DFT results

crystal, space group, method, volume [Å³/atom]
ThSiSe, "I4/mmm, No. 139", r²SCAN, 23.7
AlPd₂Dy₅, "I4/mcm, No. 140", r²SCAN, 25.0